First-principles data

1. MgNb<sub>3</sub>O<sub>8</sub> (010) surface (Cm), MgNb<sub>3</sub>O<sub>8</sub> termination above MgNb<sub>3</sub>O<sub>8</sub>, from the bulk band edges: HSE06 ionisation energy 4.28 eV